Computed values

The band of the antisymmetric deformation of CH3 bonded to N (mixed with the antisymmetric deformation of CH3 bonded to C; the lower in wavenumber of 2 such; 3 modes per cell) at the reacting site after the step O-H* + Hf(NEtMe)4 → O-Hf(NEtMe)3* + HNEtMe on Si(100)-(2×1) with coadsorbed OH and H (one pair per dimer, all OH along one edge of the dimer row) (simulation cell of 1.2 nm²) was studied in DFT-PBEsol (remark: the product may have lower forms), where its intensity-weighted average harmonic wavenumber equals 1375 cm-1.

The band of the bend of OH bonded to Si (the 3rd highest in wavenumber of 3 such; 3 modes per cell) at the reacting site before the step Hf-O-H* + ZrCl4 → Hf-O-ZrCl3* + HCl (earlier: HfCl4 binds at O-H and loses Cl as HCl, then H2O replaces the grafted group's Cl with OH, releasing HCl (three times)) on low-cristobalite SiO₂(101) (single-silanol coverage: 4.9 nm⁻²) (simulation cell of 1.6 nm²) was studied in r²SCAN+rVV10 (remark: such values missed their lab check in r2SCAN+rVV10; less sure, as it couples to atoms that were held), where its intensity-weighted average harmonic wavenumber equals 894 cm-1 and its harmonic wavenumber after deuteration (H → D) equals 649 cm-1.